r2SCAN+rVV10 on rescaled rev-vdW-DF2 geometries run on a layer of atomic H on the Mo(110) surface, 14.3 H atoms/nm² (remark: the same calculation in rev-vdW-DF2 missed its lab check on pure metals) finished: mean adsorption energy per H atom (H taken from gaseous ½ H2, negative if exothermic) = -0.80 eV
RPBE on rescaled rev-vdW-DF2 geometries run on a layer of atomic H on the Ir(111) surface, 15.5 H atoms/nm² (remark: the same calculation in rev-vdW-DF2 missed its lab check on pure metals) finished: mean adsorption energy per H atom (H taken from gaseous ½ H2, negative if exothermic) = -0.24 eV